Computed values

When the gas-phase dissociation YCl2(NCO)⁺ → YCl(NCO) + Cl⁺ is calculated with ωB97M-V//ωB97X-D3(BJ) (remark: not checked against measurements), the dissociation energy at 0 K is 8.00 eV.

We ran ωB97M-V//ωB97X-D3(BJ) on the gas-phase dissociation ZnMe2(SMe2)⁺ → ZnMe(SMe2) + CH3⁺ (remark: not checked against measurements) and found that its dissociation energy at 0 K is 5.18 eV.

We ran ωB97M-V//ωB97X-D3(BJ) on the gas-phase dissociation Pt(CO)3(NH3)⁻ (in loosely held pieces) → Pt(CO)2(NH3)⁻ (as loosely held pieces) + CO (remark: not checked against measurements) and found that its dissociation energy at 0 K is 1.21 eV.

We ran ωB97M-V//ωB97X-D3(BJ) on the gas-phase dissociation MoOCl(NMe2)⁻ → MoO(NMe2) + Cl⁻ (remark: not checked against measurements) and found that its dissociation energy at 0 K is 2.34 eV.

When the gas-phase dissociation InH3(NCMe)⁻ (in loosely held pieces) → InH2(NCMe) + H⁻ (NCMe: acetonitrile) is calculated with ωB97M-V//ωB97X-D3(BJ) (remark: not checked against measurements), the dissociation energy at 0 K is 2.84 eV.

We ran ωB97M-V//ωB97X-D3(BJ) on the gas-phase dissociation PH2(OMe)⁺ → PH2⁺ + OCH3 (remark: not checked against measurements) and found that its dissociation energy at 0 K is 4.15 eV.

When the dissociation of gas-phase InF(OH)2⁺ into In(OH)2⁺ and F is calculated with ωB97M-V//ωB97X-D3(BJ) (remark: not checked against measurements), the dissociation energy at 0 K is 1.60 eV.

When the dissociation of gaseous ZrHCl⁺ into ZrCl and H⁺ is calculated with ωB97M-V//ωB97X-D3(BJ) (remark: not checked against measurements; a ground state's spin is unsure), the dissociation energy at 0 K is 9.57 eV.

When the dissociation of Bi(SiH3)2⁺ into Bi(SiH3)⁺ and SiH3 in the gas phase is calculated with ωB97M-V//ωB97X-D3(BJ) (remark: not checked against measurements), the dissociation energy at 0 K is 2.11 eV.

We ran ωB97M-V//ωB97X-D3(BJ) on the dissociation of gas-phase AsHBr2⁺ into AsBr2⁺ and H (remark: not checked against measurements) and found that its dissociation energy at 0 K is 1.48 eV.

We ran ωB97M-V//ωB97X-D3(BJ) on the breakup of the free negative ion TaCl5⁻ into TaCl4⁻ and Cl fragments (remark: not checked against measurements; a ground state's spin is unsure) and found that its dissociation energy at 0 K is 4.33 eV.

When the dissociation of gas-phase SnI4⁺ into SnI3⁺ and I is calculated with ωB97M-V//ωB97X-D3(BJ) (remark: not checked against measurements), the dissociation energy at 0 K is 0.76 eV.

When the gas-phase dissociation RhCp(CO)(NMe3)⁺ → RhCp(CO) + NMe3⁺ is calculated with ωB97M-V//ωB97X-D3(BJ) (remark: not checked against measurements; a ground state's spin is unsure), the dissociation energy at 0 K is 3.13 eV.

We ran ωB97M-V//ωB97X-D3(BJ) on the gas-phase reaction SeF⁻ → Se⁻ + F (remark: not checked against measurements) and found that its dissociation energy at 0 K is 3.66 eV.

We ran ωB97M-V//ωB97X-D3(BJ) on the gas-phase dissociation Zr(MeCp)2(OMe)⁻ → Zr(MeCp)(OMe)⁻ + MeCp (remark: not checked against measurements; a ground state's spin is unsure; more diffuse functions might bind the anion more) and found that its dissociation energy at 0 K is 4.16 eV.

We ran ωB97M-V//ωB97X-D3(BJ) on the dissociation of CHF2CHF⁺ into CHF2⁺ and CHF in the gas phase (parent molecule: 1,2,2-trifluoroethyl radical) (remark: not checked against measurements) and found that its dissociation energy at 0 K is 3.14 eV.